Simulation summary

Task: estimate the r2SCAN+D3(BJ) result for In3Ga3Al2P8 in Pmm2.
Answer: computed widest gap near the Fermi level 1.718 eV and computed gap between filled and empty levels 1.718 eV

Task: estimate the r2SCAN+rVV10 result for the La_Sr defect (15-fold site) in Sr2GeO4 in Ama2 (1 in 8).
Answer: computed widest gap near the Fermi level 2.452 eV and computed gap between filled and empty levels 0.630 eV